First-principles data

TASK predicts that an O_As substitution at an As dangling-bond site (one As, one Ga and one In back-bond) near the Al<sub>2</sub>O<sub>3</sub>/As-terminated In<sub>0.5</sub>Ga<sub>0.5</sub>As(001) interface (in In<sub>0.5</sub>Ga<sub>0.5</sub>As, 1.3 Å from the lower As-terminated In<sub>0.5</sub>Ga<sub>0.5</sub>As(001)/Al<sub>2</sub>O<sub>3</sub> interface (no. 2)) (remark: one site in one model; the defect moves or rebonds away from this site; the same calculation in HSE06 missed its lab check) has a thermodynamic charge transition level ε(-1/-2) referenced to the In<sub>0.5</sub>Ga<sub>0.5</sub>As valence band maximum of 0.42 eV.